Computed values

1. aminated (001) surface of monoclinic HfO₂ with 3.8 bridging NH₂ and 3.8 bridging OH groups per nm², C atom (bonded to O and 2 C; one of 2 alike) of intact adsorbed acetylacetone (enol), coverage 0.95 per nm²: r2SCAN on r2SCAN+rVV10 geometries (remark: the surface is metastable, as it has a lower form; at best metastable, as a reacted form is lower; less sure, as electrons probably drifted into a level that the hole pulls down) Bader charge of C with the core hole (hole charge included) -0.51 e, ΔN_Bader of the adsorbate (core-hole state minus ground state, overestimates charge transfer) 0.29
2. bare β-Si3N4(0001), C atom (in CF2; bonded to 2 F, and to N of the surface) of reacted CF4 (split into CF2 (on N) and 2 × F (on Si)), coverage 0.67 per nm²: r2SCAN on r2SCAN+rVV10 geometries (remark: the surface is metastable, as it has a lower form; other products may be lower) ground-state QTAIM charge of C 2.24 e